First-principles data

Crystal & Space group & System & Functional & Result \\
\hline
monoclinic RbZn(HSeO$_{3}$)$_{2}$Cl & #13 & - & DFT (r2SCAN) & per-axis rms displacement of Rb atoms from equilibrium at 298 K 0.149 Å; per-axis rms displacement of Zn atoms from equilibrium at 298 K 0.127 Å; per-axis rms displacement of H atoms from equilibrium at 298 K 0.183 Å; per-axis rms displacement of Se atoms from equilibrium at 298 K 0.125 Å; per-axis rms displacement of Cl atoms from equilibrium at 298 K 0.164 Å; per-axis rms displacement of O atoms from equilibrium at 298 K 0.145 Å \\
α-zirconium & - & at 300 K & DFT (r2SCAN) & third-order force as a percentage of the second-order force for classical thermal displacements 15; four-phonon scattering as a percentage of all scattering of heat-carrying phonons 4; tunnelling contribution as a percentage of thermal conductivity 1 \\
RbNa2BO3 & Pmmn & holes & r²SCAN with spin–orbit coupling & 300 K Seebeck coefficient when doped to 1e+18 carriers per cubic centimeter 653 uV/K; 300 K Seebeck coefficient when doped to 1e+19 carriers per cubic centimeter 456 uV/K; 300 K Seebeck coefficient when doped to 1e+20 carriers per cubic centimeter 263 uV/K; 300 K Seebeck coefficient when doped to 1e+21 carriers per cubic centimeter 106 uV/K \\
monoclinic sodium triphosphate & #15 & electrons & HSE06 with spin–orbit coupling & (PF/τ)_max (300 K) 3.0 ×10¹⁰ W/(m K² s); (PF/τ)_max (600 K) 8.3 ×10¹⁰ W/(m K² s); (PF/τ)_max (900 K) 14 ×10¹⁰ W/(m K² s) \\